According to DFT (r2SCAN), tetragonal CoRh3P2 [P-4m2] has a volume of 13.3 Å³/atom.

According to DFT (r2SCAN), tetragonal HoPt2Si2 [P4/nmm] has a volume of 17.0 Å³/atom.